Q: What does LAK ΔSCF on r2SCAN geometries give for a Ti atom (bonded to 2 O at 1.74 to 1.86 Å and 2 N at 1.96 to 2.00 Å; 1.6 Å from the defect's centre; 1.0 Å outside the electrode's outer plane) at a Ti vacancy (in the electrode's outer plane) in a stack of a-HfO2 between two TiN(001) contacts (5.2 extra O/nm²) (remark: atoms' shifts narrowly missed their lab check; one small model of the interface; the stack has a lower, rebuilt form; atoms move off their sites)?
A: The Ti 2p binding energy shift with respect to the same atom without the defect is 0.22 eV.